Zr3TiAs4 (P3m1), neutral Zr vacancy (site 2 of 3), 32-atom cell; vdW-DF-cx; density of states within about 0.4 eV of the Fermi energy 0.457 states/eV per atom
cubic AuPd<sub>7</sub> (Fm-3m), zinc-on-palladium substitution (next to 2 Au and 10 Pd), 1 in 28; DFT-r2SCAN; a-axis length 7.864 Å; mean distance between the dopant and its 12 nearest neighbours 2.748 Å; relative change in volume per atom -0.356 %
orthorhombic Rh<sub>3</sub>Ir (110) (Pmmm), 4.4 Å film; DFT-r2SCAN; avg. NN distance r<sub>NN</sub> 2.603 Å; slab thickness between the outermost nuclei 2.177 Å; shortest nearest-neighbor distance 2.553 Å
MnZnGa4O8 (F-43m); DFT-PBEsol; formation energy from the elements -1.85 eV/atom
Nb4N5 (I4/m), Hf substituting for Nb, 1 in 16; mBEEF; density of states within about 0.4 eV of the Fermi energy 0.206 states/eV per atom
orthorhombic ZnMgS<sub>2</sub> (Pmn2<sub>1</sub>), aluminum-on-zinc substitution, 1 in 16; DFT-r2SCAN; substitutional energy 1.34 eV
Ti3Rh4Au (R-3m), (10-10) surface, 5.0 Å film; WC (remark: doubtful: it includes the strain energy of another functional's geometry); surface energy σ 2.24 J/m²
Ta3Mo (Pmma), (100) surface, 6.9 Å film; DFT-PBEsol; surface energy σ 2.82 J/m²
Mg2Pd5Al (Pbam), (100) surface, 10.8 Å film; HISS (remark: doubtful: it includes the strain energy of another functional's geometry); surface energy σ 1.52 J/m²
monoclinic Al<sub>3</sub>Y<sub>2</sub>Si<sub>2</sub> (C2/m), hafnium-on-yttrium substitution, 1 in 8; r²SCAN+SOC (remark: doubtful: it includes the strain energy of another functional's geometry); substitutional energy 0.69 eV
trigonal Sn<sub>2</sub>AuCo (P-3m1); DFT-r2SCAN; density of states within about 0.4 eV of the Fermi energy 0.554 states/eV per atom
hexagonal AlSe (P6<sub>3</sub>mc), free-standing 2D crystal, 1 layer; HSE06@PBE; conduction band minimum below the vacuum level 3.56 eV